Computed values

Formula, Symmetry, Functional, Remark, Result
MgBeZn2Se4, No. 39, r2SCAN, -, hole effective mass m_h* harmonically averaged over directions 0.395 m₀; energy difference ΔE with respect to the I-42m ordered configuration 7.374 meV atom⁻¹
BaSrAl4O4Se4, No. 21, r2SCAN, doubtful, hole effective mass m_h* harmonically averaged over directions 0.974 m₀